Simulation summary

ωB97M-V//r²SCAN+rVV10 run on α-AlF3(01-12) with a single AlF3 ad-unit, reaction Al(OiPr)* + 2 F* → AlF2(OiPr)(g) at the added Al atom (originally bonded to 5 F), 1.92 nm^2 surface supercell (remark: not checked against measurements) finished: energy to desorb the etch product = 3.98 eV
rev-vdW-DF2//r²SCAN+rVV10 run on MnCl2 (10-14) surface, reaction Mn(OiPr)2* → Mn vacancy + Mn(OiPr)2(g) at a top Mn atom (originally bonded to 5 Cl), 1.58 nm^2 surface supercell (remark: not checked against measurements) finished: energy to desorb the etch product = 2.83 eV
RPBE//r²SCAN+rVV10 run on fluorinated (-111)-oriented slab of monoclinic ZrO2 with 18.0 × 10¹⁴ fluorine atoms per cm², reaction Zr(NMe3)* + 4 F* → Zr vacancy + ZrF4(NMe3)(g) at a top Zr atom (originally bonded to 6 F; already out on the surface, 6.4 Å from its lattice site), restructured surface, 1.33 nm² supercell (remark: not checked against measurements; the surface has many rebuilt forms, and lower ones may exist; the surface is metastable, as it has a lower form) finished: energy to desorb the etch product = 0.59 eV
rev-vdW-DF2//r²SCAN+rVV10 run on ZrF4 (β polymorph), (100) surface, reaction Zr(OH)3* + F* → Zr vacancy + ZrF(OH)3(g) at a top Zr atom (originally bonded to 6 F), 1.54 nm^2 surface supercell (remark: not checked against measurements) finished: energy to desorb the etch product = 3.29 eV